Simulation summary

crystal; symmetry; case; functional; work function [eV]
Sc2YTe4; -; (001) thin film, about 13 Å thick (on the ordered crystal's own axes), with Se for the outermost Te; PBEsol; 4.65
RhTaZr2; P4/mmm; (110) slab, 7.0 Å film; r2SCAN; 4.06